Calculated properties

cubic GeSi<sub>7</sub> (space group P-43m), start: r²SCAN by G₀W₀@r2SCAN → minimum direct G0W0 band gap (r2SCAN starting point) 1.12 eV, E<sub>g</sub>,dir − E<sub>g</sub> (G0W0 on r2SCAN) 0.00 eV
double perovskite La<sub>2</sub>CoFeO<sub>6</sub> (space group R-3) by r2SCAN+U → incompressibility 179 GPa
Nb2Ga2GeSi (space group Pm), (212) surface by r²SCAN → E<sub>surf</sub> 1.69 J m⁻²
rhombohedral Ta<sub>20</sub>N<sub>19</sub> (space group R-3m), (10-14) face by r²SCAN → work function Φ 5.12 eV
La2O2Te (space group I4/mmm) by r²SCAN → density 6.47 g/cm3, decomposition energy ΔE<sub>d</sub> (compound minus competing phases) -219 meV/atom, cohesive energy 6.46 eV atom⁻¹
triclinic Ir<sub>4</sub>Si<sub>3</sub>As<sub>2</sub>Te<sub>3</sub> (space group P1) by r2SCAN+rVV10 → magnetic moment 0.00 μB/atom
hexagonal HfTi<sub>2</sub>Mo<sub>3</sub>C<sub>6</sub> (space group P6<sub>3</sub>/mcm) by r²SCAN → formation energy from the elements -0.62 eV atom⁻¹
Li2La8Si6O24(O2) (space group P-3) by HSE → theoretical lowest direct bandgap 4.96 eV, theoretical fundamental gap including spin–orbit effects 4.88 eV
monoclinic Ra(NO<sub>3</sub>)<sub>2</sub> (space group P2<sub>1</sub>/m), nonmagnetic calculation by r2SCAN+rVV10 → density 4.19 g/cm3, cohesive energy 4.33 eV atom⁻¹
rhombohedral PbCdS<sub>2</sub> (space group R-3m) by r2SCAN+rVV10 → incompressibility 72 GPa
orthorhombic Ca<sub>6</sub>HfO<sub>8</sub> (space group Fmmm) by HSE → theoretical lowest direct bandgap 5.46 eV, density 4.29 g/cm3, decomposition energy ΔE<sub>d</sub> (compound minus competing phases) 38 meV/atom
monoclinic Cu<sub>2</sub>NiTe<sub>2</sub> (space group P2<sub>1</sub>/m) by r²SCAN → incompressibility 61 GPa
monoclinic Zn<sub>3</sub>SeS<sub>2</sub> (space group Cc) by HSE → magnetic moment 0.00 μB/atom
Al2W3N6 (space group Cm) by r²SCAN → density 10.46 g/cm3, decomposition energy ΔE<sub>d</sub> (compound minus competing phases) 232 meV/atom, cohesive energy 6.18 eV atom⁻¹
Y2CoHfO6 (space group P21/c) by r2SCAN+U+rVV10 → cell volume per atom 12.1 Å³/atom
LaAc4Mg2AlSi2N10 (space group P21/m) by HSE → theoretical band gap E<sub>g</sub> 1.84 eV